Calculations on a substitutional Cr impurity at the Zr site in monoclinic ZrO<sub>2</sub> (space group P2<sub>1</sub>/c) with DD-RSH-CAM yield a nearest-neighbour distance d<sub>NN</sub> of Cr (neighbour: O), charge +2 of 1.59 angstrom, a Δr(Cr) from the lattice site, q = +2 of 0.27 angstrom, a nearest-neighbour distance d<sub>NN</sub> of Cr (neighbour: O), charge +1 of 1.59 angstrom, a Δr(Cr) from the lattice site, q = +1 of 0.29 angstrom, a nearest-neighbour distance d<sub>NN</sub> of Cr (neighbour: O), charge 0 of 1.79 angstrom and a Δr(Cr) from the lattice site, q = 0 of 0.29 angstrom.

Calculations on the gas-phase dissociative electron attachment e⁻ + TiBr4 → TiBr3⁻ + Br with PBE0-D3(BJ)//ωB97X-D3(BJ) (remark: not checked against measurements) yield a thermodynamic energy threshold E<sub>thr</sub> at 0 K of 0.90 eV.

Calculations on an isolated pair of neutral Ag and Hg atoms (lowest electronic state found, positive if the Hg end is positive) with scalar-relativistic r²SCAN yield a dipole moment function μ(R) at R = 1.5 Å of 0.61 D, a dipole moment function μ(R) at R = 1.6 Å of 0.61 D, a dipole moment function μ(R) at R = 1.8 Å of 0.61 D, a dipole moment function μ(R) at R = 2 Å of 0.58 D, a dipole moment function μ(R) at R = 2.2 Å of 0.54 D and a dipole moment function μ(R) at R = 2.4 Å of 0.52 D.

With DD-PBE0, we obtain for an interstitial O2 molecule in amorphous In-Zn oxide (In:Zn = 1:3) (at a site beside a void where it rests at charge 0 as a triplet O2 molecule, with O bonded to Zn at 2.36 Å, and O bonded to Zn at 2.31 Å, Fermi level at the conduction band minimum, against O2 gas) (remark: a learned potential made the glass; not checked against measurements, and a related check on crystals missed; without dispersion; one site in one model; includes a lasting rearrangement of the glass) an E^f (q = 0) of 2.47 eV.

With r2SCAN, we obtain for Si-alloyed polar Pca2₁ HfO<sub>2</sub> with Si on 6.25% of cation sites (biaxially strained (+1%) (111) film, single Hf<sub>30</sub>Si<sub>2</sub>O<sub>64</sub> SQS, coherent polarization reversal through the tetragonal structure) (remark: not checked against measurements; the tetragonal structure is distorted) a ferroelectric switching barrier of 15.5 meV per formula unit, a relative energy of the reversed state (initial state = 0, dopants not redistributed) of -2.0 meV per formula unit and a half the switched polarization along c of 33.0 μC cm⁻².

With r²SCAN ΔSCF on r²SCAN+rVV10 geometries, we obtain for a surface Ga atom (bonded to 3 O, and to C of the adsorbate; 2.2 Å below the adsorbate-free surface's top heavy atom) beside intact adsorbed CO on amorphous InGaZnO<sub>4</sub> surface at a coverage of 6.9 OH per nm² (surface coverage 0.86 nm⁻²) (remark: its lab check passed, but had no case like this; one small patch, and a learned potential made the glass; the surface is metastable, as it has a lower form; its calibration, in a metal, may not carry over; at best metastable, as a reacted form is lower; a bond of the surface opens) a Ga 2p3/2 binding energy (referenced to the vacuum level of the adsorbate-free surface, calibrated to one measured line) of 1122.03 eV.

With r2SCAN, we obtain for interstitial F in amorphous In-Zn oxide (In:Zn = 5:1) (mean over sites, Fermi level at the conduction band minimum, against ½F2) (remark: a learned potential made the glass; not checked against measurements) an E^f (q = -1) of -2.83 eV.

Calculations on the gas-phase dissociation SiMe2(OSiMe3)⁺ → SiMe(OSiMe3)⁺ + CH3 with ωB97M-V//ωB97X-D3(BJ) (remark: not checked against measurements) yield a ΔE<sub>diss</sub>(0 K) of 4.13 eV.

Calculations on gaseous CoCp(CO) (name: carbonyl(cyclopentadienyl)cobalt) with ωB97M-V//ωB97X-D3(BJ) (remark: not checked against measurements; the double hybrid and the other functionals disagree; spin-contaminated; an electronic state is unsure) yield an EA_vert of 0.36 eV.

Calculations on Si at the Ir(111)/TiN(111) coincidence interface with N-terminated TiN (area per solute 1.02 nm², supercell with 16:13 surface cells, rotation angle 13.9°, in-plane strains in TiN of 0.8% and 0.8%) with r2SCAN (remark: this method missed its lab check; an idealized interface, with no sites tried inside the TiN) yield a ΔW<sub>sep</sub> per solute atom (Rice-Wang), solute on the TiN fracture surface, negative for embrittlement of 0.41 eV and a change in ideal work of separation per unit area on solute segregation, solute remaining on the TiN surface of 0.06 J m-2.

With HSE06, we obtain for a substitutional La impurity at the Ca site in cubic CaF<sub>2</sub> (remark: this charge state isn't settled) a nearest-neighbour distance d<sub>NN</sub> of La (neighbour: F), charge 0 of 2.41 angstrom, a Δr(La) from the lattice site, q = 0 of 0.16 angstrom, a nearest-neighbour distance d<sub>NN</sub> of La (neighbour: F), charge -1 of 2.39 angstrom, a Δr(La) from the lattice site, q = -1 of 0.20 angstrom, a nearest-neighbour distance d<sub>NN</sub> of La (neighbour: F), charge -2 of 2.39 angstrom and a Δr(La) from the lattice site, q = -2 of 0.25 angstrom.

Calculations on Au_6 on TiN(111) with the next N plane completely substituted by NH groups (lowest total energy among the structures sampled, no cluster-surface reaction) with r²SCAN+rVV10 (remark: this method missed its lab check; a larger cell may hold a lower, longer shape; an idealized termination) yield a binding energy per atom relative to isolated adatoms (positive = bound) of 0.79 eV, a detachment energy of one atom to an isolated adatom of 1.19 eV, a ΔE per atom relative to bulk metal of 1.31 eV, a binding energy per atom relative to free atoms (positive = bound) of 2.51 eV, a fragmentation energy into adsorbed clusters of 4 and 2 atoms of 1.76 eV and a fragmentation energy into adsorbed clusters of 3 and 3 atoms of 1.23 eV.